First-principles data

When one Cl2 molecule in porous organosilicate glass (SiCOH) with two methyl groups to three Si (modelled as Si27C18O45H54) (at one cell's bottleneck, centred 2.44 Å from the nearest atom of the undisturbed glass, closest contact Cl to H 2.81 Å) is calculated with r²SCAN+rVV10 (remark: not checked against measurements; the glass is a bond-switching model; for the intact gas, which may also react with the glass), the barrier to permeation (highest point of the easiest path through the glass, relative to the free gas) is -0.23 eV, the barrier to diffusion (highest point of the easiest path through the glass, relative to the lowest site) is 0.26 eV and the zero-point correction to the barrier to permeation is 0.02 eV. We ran r²SCAN+rVV10 on one Kr atom in low-density a-SiO2 (at the bottleneck of one simulation cell, within a ring of 9 Si and 9 O, centered 2.58 Å from the nearest atom of the unperturbed glass, shortest contact Kr···O 2.88 Å) (remark: not checked against measurements; the glass is a bond-switching model) and found that its barrier to permeation (highest point of the easiest path through the glass, relative to the free gas) is 0.19 eV, its barrier to diffusion (highest point of the easiest path through the glass, relative to the lowest site) is 0.47 eV and its zero-point correction to the barrier to permeation is 0.01 eV. We ran rev-vdW-DF2 on r²SCAN+rVV10 geometries on one Xe atom in a-SiC:H (42 at.% H, Si40C44H60) (one cell's bottleneck, 10 Si/10 C ring, center 1.31 Å from nearest undisplaced glass atom, min. contact Xe–H 2.27 Å) (remark: not checked against measurements; the glass is a bond-switching model) and found that its barrier to permeation (highest point of the easiest path through the glass, relative to the free gas) is 3.58 eV and its barrier to diffusion (highest point of the easiest path through the glass, relative to the lowest site) is 3.97 eV. We ran rev-vdW-DF2 on r²SCAN+rVV10 geometries on one HF molecule in amorphous phase of Si4O5N2 (bottleneck of one supercell, Si6N3O3 ring, centered 2.16 Å from the nearest atom of the pristine host, shortest guest–host distance 1.48 Å for H···N) (remark: not checked against measurements; a learned potential made the glass; for the intact gas, which may also react with the glass) and found that its barrier to permeation (highest point of the easiest path through the glass, relative to the free gas) is 0.79 eV and its barrier to diffusion (highest point of the easiest path through the glass, relative to the lowest site) is 1.34 eV. When one CO2 molecule in amorphous organosilica (SiCOH) with a quarter of its siloxane linkages replaced by Si-CH2-Si (represented by Si32C16O48H32) (diffusion bottleneck in a single cell, Si8O8 ring, centred 2.13 Å from the closest atom of the pristine glass, closest contact O···H at 2.10 Å) is calculated with r²SCAN on r²SCAN+rVV10 geometries (remark: not checked against measurements; the glass is a bond-switching model), the barrier to permeation (highest point of the easiest path through the glass, relative to the free gas) is 0.38 eV and the barrier to diffusion (highest point of the easiest path through the glass, relative to the lowest site) is 0.55 eV. We ran r²SCAN+rVV10 on one He atom in hydrogen-free silicon oxycarbide glass with 9 atomic percent carbon (simulated as Si42C10O64) (at the bottleneck of one simulation cell, within a ring of 6 Si, 1 C and 5 O, centered 1.78 Å from the nearest atom of the unperturbed glass, shortest contact He···O 2.16 Å) (remark: not checked against measurements; the glass is a bond-switching model) and found that its barrier to permeation (highest point of the easiest path through the glass, relative to the free gas) is 0.67 eV, its barrier to diffusion (highest point of the easiest path through the glass, relative to the lowest site) is 0.72 eV and its zero-point correction to the barrier to permeation is 0.06 eV. When one NO molecule in a-C:H (36 at.% H, C96H54) (at the bottleneck of one simulation cell, centered 1.7 Å from the nearest atom of the unperturbed glass, shortest guest–host contact N···H 1.81 Å) is calculated with r²SCAN on r²SCAN+rVV10 geometries (remark: not checked against measurements; the glass is a bond-switching model; the search can miss sites where the gas takes an electron or reacts), the barrier to permeation (highest point of the easiest path through the glass, relative to the free gas) is 1.01 eV and the barrier to diffusion (highest point of the easiest path through the glass, relative to the lowest site) is 1.21 eV. When one He atom in amorphous phase of Al2O3 (in a ring of 5 Al and 5 O atoms at the bottleneck of a single cell, with a closest contact of 1.74 Å (He–Al), centered 1.58 Å from the nearest atom in the unperturbed amorphous structure) is calculated with PBE0-D3(BJ) on r²SCAN+rVV10 geometries (remark: not checked against measurements; a learned potential made the glass; bonds of the glass change), the barrier to permeation (highest point of the easiest path through the glass, relative to the free gas) is 1.84 eV and the barrier to diffusion (highest point of the easiest path through the glass, relative to the lowest site) is 1.72 eV. We ran r²SCAN+rVV10 on one HCl molecule in a-Si:H with 10 at.% H (H12Si108 model) (bottleneck of one simulation box, all-Si ring of size 11, nearest atom of the unperturbed glass 1.25 Å from the center, minimum guest–host separation r(H···H) = 1.99 Å) (remark: not checked against measurements; a learned potential made the glass; for the intact gas, which may also react with the glass) and found that its barrier to permeation (highest point of the easiest path through the glass, relative to the free gas) is 2.90 eV, its barrier to diffusion (highest point of the easiest path through the glass, relative to the lowest site) is 2.57 eV and its zero-point correction to the barrier to permeation is 0.06 eV. We ran rev-vdW-DF2 on r²SCAN+rVV10 geometries on one H2O molecule in amorphous phase of Ta2O5 (at the bottleneck of one simulation cell, within a ring of 6 Ta and 6 O, centered 0.98 Å from the nearest atom of the unperturbed glass, shortest contact H···O 1.75 Å) (remark: not checked against measurements; a learned potential made the glass; bonds of the glass change; for the intact gas, which may also react with the glass; a lower path may be missing; the top is approximate, as no saddle converged) and found that its barrier to permeation (highest point of the easiest path through the glass, relative to the free gas) is 0.67 eV and its barrier to diffusion (highest point of the easiest path through the glass, relative to the lowest site) is 1.42 eV. When one NH3 molecule in amorphous SiO2 (OH/Si = 1/6, modeled as Si36O75H6) (at the bottleneck of one simulation cell, within a ring of 11 Si and 11 O, centered 2.04 Å from the nearest atom of the unperturbed glass, shortest contact H···O 2.18 Å) is calculated with PBE0-D3(BJ) on r²SCAN+rVV10 geometries (remark: not checked against measurements; the glass is a bond-switching model; one of the path's saddles is unconfirmed, so the barrier may be too low; a lower path may be missing), the barrier to permeation (highest point of the easiest path through the glass, relative to the free gas) is -0.12 eV and the barrier to diffusion (highest point of the easiest path through the glass, relative to the lowest site) is 0.71 eV. When one HF molecule in phosphosilicate glass with one P to eight Si (modelled as Si32P4O74) (at one cell's bottleneck, in a ring of 7 Si, 2 P and 9 O atoms, centred 2.3 Å from the nearest atom of the undisturbed glass, closest contact H to O 1.70 Å) is calculated with r²SCAN on r²SCAN+rVV10 geometries (remark: not checked against measurements; the glass is a bond-switching model), the barrier to permeation (highest point of the easiest path through the glass, relative to the free gas) is 0.03 eV and the barrier to diffusion (highest point of the easiest path through the glass, relative to the lowest site) is 0.62 eV. We ran r²SCAN+rVV10 on one NH3 molecule in methylated silica glass (SiCOH) with equal numbers of methyl groups and Si atoms (simulation cell Si22C22O33H66) (one amorphous cell, at the diffusion path's bottleneck, nearest atom 2.1 Å from its center in the gas-free matrix, minimum penetrant–matrix distance H–H 2.14 Å) (remark: not checked against measurements; the glass is a bond-switching model; the gas only turns or shifts at the saddle; one of the path's saddles is unconfirmed, so the barrier may be too low; a lower path may be missing) and found that its barrier to permeation (highest point of the easiest path through the glass, relative to the free gas) is -0.04 eV, its barrier to diffusion (highest point of the easiest path through the glass, relative to the lowest site) is 0.39 eV and its zero-point correction to the barrier to permeation is 0.07 eV. When one HCl molecule in amorphous organosilicate dielectric (SiCOH) averaging 0.33 methyl groups per silicon atom (simulated as Si30C10O55H30) (at the bottleneck of one simulation cell, centered 1.02 Å from the nearest atom of the unperturbed glass, shortest guest–host contact H···O 1.89 Å) is calculated with PBE0-D3(BJ) on r²SCAN+rVV10 geometries (remark: not checked against measurements; the glass is a bond-switching model), the barrier to permeation (highest point of the easiest path through the glass, relative to the free gas) is 0.46 eV and the barrier to diffusion (highest point of the easiest path through the glass, relative to the lowest site) is 0.90 eV. We ran r²SCAN+rVV10 on one NO molecule in hydrogenated amorphous silicon nitride (SiN:H) with 20% H (modelled as Si44N62H26) (at one cell's bottleneck, in a ring of 9 Si and 9 N atoms, centred 1.69 Å from the nearest atom of the undisturbed glass, closest contact O to H 1.93 Å) (remark: not checked against measurements; the glass is a bond-switching model; the search can miss sites where the gas takes an electron or reacts; for the intact gas, which may also react with the glass) and found that its barrier to permeation (highest point of the easiest path through the glass, relative to the free gas) is 0.52 eV and its zero-point correction to the barrier to permeation is 0.05 eV. We ran rev-vdW-DF2 on r²SCAN+rVV10 geometries on one HF molecule in BPSG dielectric containing three boron and two phosphorus atoms per 14 silicon atoms (represented by Si28B6P4O75) (at the limiting constriction of one cell, ringed by 9 Si, 2 B, 2 P and 13 O atoms, centre 2.33 Å from the nearest atom of the unperturbed matrix, nearest contact H–O at 1.65 Å) (remark: not checked against measurements; the glass is a bond-switching model; for the intact gas, which may also react with the glass) and found that its barrier to permeation (highest point of the easiest path through the glass, relative to the free gas) is -0.05 eV and its barrier to diffusion (highest point of the easiest path through the glass, relative to the lowest site) is 0.73 eV. We ran rev-vdW-DF2 on r²SCAN+rVV10 geometries on one Ar atom in hydrogenated amorphous silicon carbonitride (SiCN:H) with 21% H (modelled as Si46N32C26H28) (at one cell's bottleneck, in a ring of 6 Si, 3 C and 3 N atoms, centred 0.64 Å from the nearest atom of the undisturbed glass, closest contact Ar to H 2.30 Å) (remark: not checked against measurements; the glass is a bond-switching model; bonds of the glass change) and found that its barrier to permeation (highest point of the easiest path through the glass, relative to the free gas) is 4.39 eV and its barrier to diffusion (highest point of the easiest path through the glass, relative to the lowest site) is 4.63 eV. We ran rev-vdW-DF2 on r²SCAN+rVV10 geometries on one N2 molecule in fluorinated silica glass (SiOF) at 7 at.% F (simulated as Si36F8O68) (at the bottleneck of one simulation cell, within a ring of 7 Si and 7 O, centered 2.2 Å from the nearest atom of the unperturbed glass, shortest contact N···O 2.55 Å) (remark: not checked against measurements; the glass is a bond-switching model) and found that its barrier to permeation (highest point of the easiest path through the glass, relative to the free gas) is 0.78 eV and its barrier to diffusion (highest point of the easiest path through the glass, relative to the lowest site) is 1.05 eV. When one Ne atom in hydrogenated amorphous silicon carbonitride (SiCN:H) with 39% H (modelled as Si36N22C28H54) (at one cell's bottleneck, in a ring of 13 Si, 10 C and 3 N atoms, centred 2 Å from the nearest atom of the undisturbed glass, closest contact Ne to H 2.12 Å) is calculated with r²SCAN on r²SCAN+rVV10 geometries (remark: not checked against measurements; the glass is a bond-switching model), the barrier to permeation (highest point of the easiest path through the glass, relative to the free gas) is 0.23 eV and the barrier to diffusion (highest point of the easiest path through the glass, relative to the lowest site) is 0.28 eV. When one Ne atom in amorphous phase of Si3N4 (in a ring of 5 Si and 5 N atoms at the bottleneck of a single cell, with a closest contact of 2.08 Å (Ne–Si), centered 1.28 Å from the nearest atom in the unperturbed amorphous structure) is calculated with r²SCAN on r²SCAN+rVV10 geometries (remark: not checked against measurements; a learned potential made the glass; bonds of the glass change), the barrier to permeation (highest point of the easiest path through the glass, relative to the free gas) is 4.60 eV and the barrier to diffusion (highest point of the easiest path through the glass, relative to the lowest site) is 4.38 eV. We ran PBE0-D3(BJ) on r²SCAN+rVV10 geometries on one Ar atom in amorphous phase of Si2N2O (at the bottleneck of one simulation cell, within a ring of 6 Si, 5 N and 1 O, centered 1.56 Å from the nearest atom of the unperturbed glass, shortest contact Ar···O 2.23 Å) (remark: not checked against measurements; a learned potential made the glass) and found that its barrier to permeation (highest point of the easiest path through the glass, relative to the free gas) is 6.02 eV. When one He atom in amorphous TiO2 (at one cell's bottleneck, in a ring of 5 Ti and 5 O atoms, centred 1.73 Å from the nearest atom of the undisturbed glass, closest contact He to O 2.04 Å) is calculated with r²SCAN on r²SCAN+rVV10 geometries (remark: not checked against measurements; a learned potential made the glass), the barrier to permeation (highest point of the easiest path through the glass, relative to the free gas) is 1.31 eV and the barrier to diffusion (highest point of the easiest path through the glass, relative to the lowest site) is 1.13 eV. When one He atom in amorphous phase of ZrO2 (at the bottleneck of one simulation cell, within a ring of 4 Zr and 4 O, centered 1.54 Å from the nearest atom of the unperturbed glass, shortest contact He···O 1.93 Å) is calculated with rev-vdW-DF2 on r²SCAN+rVV10 geometries (remark: not checked against measurements; a learned potential made the glass; bonds of the glass change), the barrier to permeation (highest point of the easiest path through the glass, relative to the free gas) is 2.35 eV and the barrier to diffusion (highest point of the easiest path through the glass, relative to the lowest site) is 2.12 eV. We ran r²SCAN+rVV10 on one He atom in amorphous phase of Al2SiO5 (at the bottleneck of one simulation cell, within a ring of 2 Al, 3 Si and 5 O, centered 1.67 Å from the nearest atom of the unperturbed glass, shortest contact He···O 2.08 Å) (remark: not checked against measurements; a learned potential made the glass) and found that its barrier to permeation (highest point of the easiest path through the glass, relative to the free gas) is 0.92 eV, its barrier to diffusion (highest point of the easiest path through the glass, relative to the lowest site) is 0.88 eV and its zero-point correction to the barrier to permeation is 0.07 eV. We ran rev-vdW-DF2 on r²SCAN+rVV10 geometries on one CH4 molecule in amorphous Si40O40N18C10H14 cell representing SiOCN with 11 at.% H (at one cell's bottleneck, in a ring of 11 Si, 2 C, 2 N and 7 O atoms, centred 2.29 Å from the nearest atom of the undisturbed glass, closest contact H to H 1.88 Å) (remark: not checked against measurements; the glass is a bond-switching model) and found that its barrier to permeation (highest point of the easiest path through the glass, relative to the free gas) is 0.50 eV and its barrier to diffusion (highest point of the easiest path through the glass, relative to the lowest site) is 0.85 eV.